With vdW-DF-cx, we obtain for TaMo3S8 (P-6m2, #187) (ε_biax = +4.5% in the (0001) plane) a density of states within about 0.4 eV of the Fermi energy of 0.201 states/eV per atom, an energy relative to the unstrained structure of 57.92 meV per atom and a mean in-plane stress (negative in compression) of 10.67 GPa.
Calculations on Si5Ge3 (P-43m) (at 1.5 GPa) with GFN1-xTB (tight binding) yield a volume of 22 Å3/atom.